First-principles data

compound & space group & case & theory & remark & result \\
\hline
Fe$_{2}$Ti$_{4}$As$_{3}$ & Amm2 & (010) facet, 16.6 Å film & r2SCAN+rVV10 & doubtful & density of states within about 0.2 eV of the Fermi energy 0.533 states/eV per atom; spin polarization near E$_{F}$ -30.99 %; largest atomic spin magnetic moment 3.025 μB \\
Zr2Co2Au & P4/mbm & (100) surface, 6.9 Å film & GGA-PBEsol & - & density of states within about 0.2 eV of the Fermi energy 0.926 states/eV per atom \\
Cu$_{4}$Pt$_{3}$ & I4/mmm & (100) facet, 5.5 Å film & GGA-PBEsol & - & density of states within about 0.2 eV of the Fermi energy 0.832 states/eV per atom \\
Al$_{3}$Ir$_{2}$Mn & P4/mmm & - & HSE & - & density of states within about 0.2 eV of the Fermi energy 0.235 states/eV per atom; spin polarization near E$_{F}$ -48.06 %; largest atomic spin magnetic moment 3.542 μB \\
ScTe$_{4}$ & P4/mcc & - & GGA-PBEsol & - & density of states within about 0.2 eV of the Fermi energy 0.332 states/eV per atom \\
AlPd$_{4}$YMg$_{2}$ & R-3m & (10-10) facet, 5.2 Å film & GGA-PBEsol & - & density of states within about 0.2 eV of the Fermi energy 0.450 states/eV per atom \\
Li2BaMg2Si2 & R-3m & (10-10) surface, 6.5 Å film & BLYP & - & density of states within about 0.2 eV of the Fermi energy 0.326 states/eV per atom \\
Al$_{2}$InIr$_{3}$ & P4/mmm & (110) facet, 6.3 Å film & r2SCAN+rVV10 & - & density of states within about 0.2 eV of the Fermi energy 0.645 states/eV per atom \\
Ir$_{5}$Ta & Cmmm & (100) facet, 5.8 Å film & r2SCAN+SOC & - & density of states within about 0.2 eV of the Fermi energy 1.055 states/eV per atom \\
Al$_{6}$Zn$_{2}$Rh & P-62m & (10-10) facet, 18.4 Å film & LDA & - & density of states within about 0.2 eV of the Fermi energy 0.359 states/eV per atom \\
EuCdSn & P63mc & (10-10) surface, 4.2 Å film & GGA-PBEsol & doubtful & density of states within about 0.2 eV of the Fermi energy 1.417 states/eV per atom \\
AlCo$_{6}$Fe$_{5}$ & - & (001) thin film, about 12 Å thick ({110} on the underlying cubic axes) & HSE & - & density of states within about 0.2 eV of the Fermi energy 0.136 states/eV per atom; spin polarization near E$_{F}$ 97.47 %; largest atomic spin magnetic moment 3.341 μB \\